Computed values

LiCu₂TaSe₄ (P-42m), temperature: 300; Boltzmann equation in PET-MAD, on a structure that the potential relaxed and DFT didn't; average κL at 300 K (MLIP, BTE): 4.87 W/m·K; largest eigenvalue of the κl tensor at 300 K (MLIP + BTE): 6.02 W/m·K; lowest directional lattice thermal conductivity at 300 K from the Boltzmann transport equation with a machine-learning interatomic potential: 2.57 W/m·K; lattice thermal conductivity anisotropy ratio κ_max/κ_min at 300 K (BTE, machine-learned potential): 2.34; mean phonon thermal conductivity κph at 300 K for isotopically pure material (Boltzmann transport, machine-learned force field): 4.93 W/m·K; mean relative phonon linewidth at 300 K (BTE, machine-learning potential): 2.5 %
Rb₃BiS₄ (R3c), temperature: 300; Boltzmann equation in PET-MAD, on a structure that the potential relaxed and DFT didn't; average κL at 300 K (MLIP, BTE): 0.29 W/m·K; largest eigenvalue of the κl tensor at 300 K (MLIP + BTE): 0.30 W/m·K; lowest directional lattice thermal conductivity at 300 K from the Boltzmann transport equation with a machine-learning interatomic potential: 0.29 W/m·K; lattice thermal conductivity anisotropy ratio κ_max/κ_min at 300 K (BTE, machine-learned potential): 1.03; mean phonon thermal conductivity κph at 300 K for isotopically pure material (Boltzmann transport, machine-learned force field): 0.30 W/m·K; mean relative phonon linewidth at 300 K (BTE, machine-learning potential): 7.9 %